DFT results

r²SCAN+rVV10//rev-vdW-DF2 run on atomic Cl coadsorbed with 6.2 preadsorbed I atoms per nm² on Mo(110), supercell area of 1.12 nm² (remark: the same calculation in rev-vdW-DF2 missed its lab check on clean surfaces) finished: adsorption energy E_ads (negative = bound) = -3.99 eV, E_ads − E_ads(clean surface), positive if weaker = 0.58 eV
ωB97M-V//ωB97X-D3(BJ) run on gas-phase reaction Ru(EtCp)(dmpd) + Si(OH)(NH2)3 → Ru(OSi(NH2)3)(dmpd) + EtCpH, second reactant: a molecular model of a silanol on nitride; surface modeled: silicon nitride; EtCpH: 1-ethylcyclopentadiene, dmpd: 2,4-dimethylpentadienyl (remark: not checked against measurements; the new group bends back onto the metal, which a surface may not allow) finished: enthalpy change of the reaction at 298 K = 161.9 kJ mol⁻¹, reaction Gibbs free energy (T = 100 °C, p = 1 bar) = 158.5 kJ mol⁻¹, reaction Gibbs free energy (T = 200 °C, p = 1 bar) = 158.5 kJ mol⁻¹, reaction Gibbs free energy (T = 300 °C, p = 1 bar) = 158.8 kJ mol⁻¹, reaction Gibbs free energy (T = 400 °C, p = 1 bar) = 159.3 kJ mol⁻¹
HSE06 run on monoclinic HfO2 (P21/c), Mo on Hf's site, in its lowest form at each charge (remark: not checked against measurements) finished: V_rel (q = -1, E_F = VBM) = 2.4 Å³, V_rel (q = -1, E_F = CBM) = 2.4 Å³
rev-vdW-DF2//r²SCAN+rVV10 run on SiH4/chlorinated rutile-TiO2(110) (Cl_t 2.6 nm⁻², Cl_br 2.6 nm⁻²), molecular adsorbate, areal density 0.87 nm⁻² (remark: not checked against measurements; depends on the slab's thickness; at best metastable, as a reacted form is lower in r2SCAN+rVV10) finished: adsorption energy (negative if bound) = -0.48 eV
PBE0-D3(BJ) on r²SCAN+rVV10 geometries run on SiBCN (amorphous, 8 at% H, model formula Si28B24N54C8H10), reaction Si-N + NH3 → Si-NH2 + H-N of one molecule with one Si-N bond, one typical site: 1.74 Å bond, attacked Si with 4 N neighbors, leaving N with 1 B and 2 Si neighbors, angles to the bond 116° and 121° (remark: the glass is a bond-switching model; this glass's gap and easiest reactions may be those of defects) finished: calculated HOMO–LUMO gap at Γ of the initial molecule-free cell = 4.30 eV, calculated Γ–Γ gap of the periodic cell at the reactant-complex geometry = 4.27 eV
rev-vdW-DF2//r²SCAN+rVV10 run on bare Cu(111), pivalic acid adsorbed, 0.88 nm² cell (remark: this method missed its lab check on desorption) finished: molecular adsorption energy (negative if bound) = -0.59 eV
HSE06-D3//r²SCAN+rVV10 run on InMe3 adsorbed on bare Si0.5Ge0.5(100), with buckled dimers (p(2×2)), coverage 0.82 per nm², reacted: split into InCH3 (on Ge and Si), CH3 (on Ge) and CH3 (on Si), 2 In-C bonds opened (remark: the same calculation in r2SCAN+rVV10 missed its lab check; one random arrangement of the alloy) finished: adsorption energy with surface reaction, referenced to the gas-phase molecule (exothermic negative) = -4.30 eV
PBEsol ΔSCF on r²SCAN+rVV10 geometries run on clean Ru(0001), Si atom (in C2H6Si; bonded to 2 C, and to 3 Ru of the surface) of the adsorbed product of the step SiMe3* → SiMe2* + Me* (earlier: SiMe3(NMe2) dissociates at its bond to NMe2), coverage 0.99 × 10¹⁴ cm⁻² (remark: not checked against measurements; the product may have lower forms) finished: core-level Si 2p3/2 binding-energy shift (relative to Si bonded to N and 3 C in gaseous SiMe3(NMe2), after adding the adsorbate-free surface's work function) = -1.44 eV
rev-vdW-DF2 run on Si-terminated C54-TiSi2(111) surface with one Si atom at 4.4 Å depth replaced by Br, axes chosen so that a < b < c (remark: this method missed its lab check on pure metals; the clean surface is partly reconstructed) finished: E_f(Br_Si) vs. HBr(g) − 0.5 H2(g) and solid Si = 2.03 eV
HISS run on an O vacancy in amorphous In-Zn oxide (In:Zn = 1:3) (remark: a learned potential made the glass; not checked against measurements) finished: σ(E_m,min) over sites, single vacancy hop, q = +2 = 0.42 eV
rev-vdW-DF2//r²SCAN+rVV10 run on β-Si3N4(0001) with respective NH2 and NH surface densities of 6.0 and 6.0 nm⁻², reaction N-H* + SiH2I2 → N-SiHI2* + H2 (first ligand exchange), cell area 1.50 nm² (remark: r2SCAN+rVV10 missed its lab check on barriers) finished: E_act (adsorbed reactants → TS) = 1.40 eV, ΔE‡ relative to separated reactants = 0.79 eV, reverse activation energy relative to the adsorbed products = 1.88 eV, overall energy barrier including desorption (largest rise from any state to a subsequent one) = 1.40 eV
ωB97M-V//ωB97X-D3(BJ) run on the gas-phase dissociative ionization e⁻ + FeMe → Fe⁺ + CH3 + 2 e⁻ (remark: not checked against measurements; unsure, as CCSD(T) disagrees; a ground state's spin is unsure) finished: thermochemical onset at 0 K = 9.97 eV
transition-state theory on optB88-vdW//r²SCAN+rVV10 run on monoclinic ZrO2(-111), hydroxylated (4.5 bridging OH per nm²), reaction O-H* + Ru(tmm)(CO)3 → O-Ru(CO)3(tmm·H)* (Ru(tmm)(CO)3 = tricarbonyl(trimethylenemethane)ruthenium) at a full inhibitor layer of aniline (bound by aniline + OH* → C6H6N* + H2O; 2.3 per nm²), less one molecule per cell,, 1.33 nm² supercell, gas pressure 10 Pa (remark: not checked against measurements; other bonds change too; with estimated vibrations) finished: log k (base 10, k in s⁻¹) for the surface reaction from the adsorbed state at 250 °C = 0.4
PBE0-D3(BJ)//ωB97X-D3(BJ) run on the gas-phase dissociative electron attachment e⁻ + CHF=CH → C2HF⁻ + H, parent molecule: 2-fluorovinyl radical (remark: not checked against measurements) finished: thermochemical onset at 0 K = 2.34 eV
r²SCAN+rVV10 run on polar orthorhombic (Pca21) Hf0.5Zr0.5O2 with Y on 6.25% of the cation sites and compensating vacancies on 1.56% of the O sites, (111) film at 0% biaxial strain, one quasi-random Hf15Zr15Y2O63 cell (remark: not checked against measurements) finished: lattice constant a = 5.256 Å, b = 5.057 Å, unit-cell edge c = 5.097 Å
scalar-relativistic MP2 run on Cr + Ga system (two neutral atoms in free space), lowest-energy state found, separate α and β spatial orbitals (remark: unlike r2SCAN's) finished: net unpaired electron count at an internuclear distance of 1.3 Å = 1, net unpaired electron count at an internuclear distance of 1.4 Å = 1, net unpaired electron count at an internuclear distance of 2.2 Å = 7
LAK on r²SCAN geometries run on amorphous InGaZnO4 with a low mass density of 4.75 g cm⁻³, Ga atom (bonded to 4 O at 1.81 to 1.87 Å), melt-quench model no. 4, without defects (remark: such values missed their lab check; a learned potential made the glass) finished: nuclear quadrupole coupling constant C_Q of ⁷¹Ga = -18.5 MHz
PBEsol run on (11-25)[1-100] symmetric tilt grain boundary in hcp Hf (remark: the same calculation in r2SCAN missed its lab check; a lower structure may exist; may depend on the cell's size) finished: γ_GB = 0.851 J m⁻²
ωB97M-V//ωB97X-D3(BJ) run on gas-phase dissociation HMe-amd → Me-amd + H, parent molecule: N,N'-dimethylacetamidine (remark: not checked against measurements) finished: energy required to break the bond at T = 0 K = 4.03 eV
ωB97M-V//ωB97X-D3(BJ) run on gaseous V(CF3)Cl3, name: trichloro(trifluoromethyl)vanadium finished: V 3d character of the orbital vacated on vertical ionization = 75 %, Cl 3p character of the orbital vacated on vertical ionization = 22 %, RMS radius of the orbital vacated by vertical ionization = 1.3 Å
rev-vdW-DF2//r²SCAN+rVV10 run on SiMe3(OH) adsorbed on bare Si(100), with buckled dimers (p(2×2)), coverage 0.85 per nm², reacted: split into SiC3H9 (on Si) and OH (on Si), 1 Si-O bond opened (remark: the same calculation in r2SCAN+rVV10 missed its lab check; other products may be lower) finished: adsorption energy with surface reaction, referenced to the gas-phase molecule (exothermic negative) = -2.09 eV
B3LYP-D4/C-PCM run on aqueous cleavage of the Si-O bond of SiF3-OSO2OH (a cluster model of SiO2 in sulfuric acid) by F⁻, with 3 extra explicit water molecules and 1 M etchant, via an associative route (remark: this method missed its lab check) finished: free energy difference at 25 °C between the two points that fix the ωB97M-V barrier (upper minus lower) = 20.9 kJ mol⁻¹
DLPNO-CCSD(T)/CBS//B3LYP-D4 plus ωB97M-V/SMD solvation run on aqueous-phase Si–O bond rupture by OH⁻ in a strained SiO2 model (SiF2-O unit of the SiF2O(SiH2O) ring), with 3 extra explicit water molecules and 1 M etchant, via an associative route (remark: this method missed its lab check; rough, as its top isn't a saddle) finished: effective activation Gibbs energy at 25 °C (maximum rise above the lowest preceding minimum, reactants included) = 37.8 kJ mol⁻¹, log10 of the Eyring rate constant per bond (s⁻¹) at 25 °C and 1 M etchant = 6.2
r²SCAN molecular dynamics run on AlN (P6_3mc), N knock-on, WZ, PKA coordinated by 4 Al, 192 atoms, 0 K, [-0.37 1 -0.63 0.32] recoil, 20° to a PKA→bonded neighbor vector, impact parameter b = 0.7 Å for Al 1.8 Å downrange, single run, E_PKA = 39.1 eV finished: E_pot(t = 292.74 fs) − E_pot(perfect crystal) = 18.00 eV
PBEsol run on C_Si at the CoSi2(111)/Ru(0001) coincidence interface (Si-terminated CoSi2), one solute per 0.86 nm² of interface, lattice-matched at 7:13 surface cells with a 5.2° twist, mismatch strain of 2% and 2% taken up by Ru (remark: the same calculation in r2SCAN missed its lab check; an idealized interface, with no sites tried inside the Ru; the conductor would break within itself first) finished: change in Griffith work of interfacial separation per solute atom (Rice-Wang, negative if embrittling), solute on the CoSi2 fracture surface = 0.45 eV
r2SCAN run on amorphous In2O3, O atom (bonded to 4 In; 3.64 Å from the defect) at an O vacancy (charge +2; the missing O was bonded to 3 In; nearest metals In at 2.4 Å, In at 2.6 Å, In at 2.8 Å, In at 3.8 Å and In at 3.9 Å) (remark: such values missed their lab check; a learned potential made the glass) finished: ¹⁷O QCC (C_Q) = -2.81 MHz, quadrupolar asymmetry parameter η_Q = 0.88
HSE06+rVV10 on r²SCAN+rVV10 geometries run on Ga adatom on a free-standing 1H-WSe2 monolayer with a V_Se2 column vacancy (top and bottom Se of the same column missing) (remark: the same calculation in r2SCAN+rVV10 missed its lab check) finished: binding energy at the most stable site, relative to the free atom (positive = bound) = 2.38 eV, energy at the top of the pass-through barrier, relative to the atom far from the sheet = -0.18 eV, relative energy of the deepest site (zero: adatom on pristine sheet) = -1.47 eV, energy change from an adatom on the pristine sheet to the transition state for crossing the sheet = 0.72 eV
LDA run on antipolar Pbca phase of HfO2 with 18.8% Si substitution on the cation sublattice, cell and ions relaxed to zero stress, single Hf26Si6O64 SQS cell (remark: not checked against measurements) finished: calculated band gap (counting any defect levels) = 3.78 eV
r²SCAN ΔSCF on r²SCAN+rVV10 geometries run on bare GaN (10-10) substrate, C atom (bonded to 3 H and C) of intact adsorbed acetic acid, coverage 1.01 × 10¹⁴ cm⁻² (remark: its lab check passed, but had no case like this; at best metastable, as a reacted form is lower) finished: C 1s XPS peak position on a binding-energy scale zeroed at the adsorbate-free surface's vacuum level and calibrated with one measured line = 288.92 eV
r2SCAN run on Co at the Σ5 (001) twist grain boundary in fcc Rh, one solute atom per 0.72 nm² (remark: not checked against measurements) finished: free-surface segregation energy, ΔE_seg^FS, relative to substitutional solute in bulk Rh, for the lowest-energy site on either fracture surface (negative = segregation favored) = -0.20 eV
PBEsol run on hexagonal wurtzite AlN with a cation-site Si fraction of 2.08% and an anion-site C fraction of 2.08%, cell and ions relaxed to zero stress, single Al47SiCN47 SQS cell (remark: the same calculation in r2SCAN+rVV10 missed its lab check) finished: high-frequency relative permittivity ε_∞ perpendicular to c = 4.59, ε_zz^∞ (z ∥ c) = 4.83
rev-vdW-DF2 run on Re on W's site beside O on Se's site in free-standing monolayer 2H-WSe2 (remark: a lower bound, as the guest's own compounds aren't counted; not checked against measurements) finished: defect formation energy (DFE) at q = 0, W-rich, with Re relative to hcp Re and O relative to O2 gas = -0.85 eV, defect formation energy (DFE) at q = 0, Se-rich, with Re relative to hcp Re and O relative to O2 gas = -1.59 eV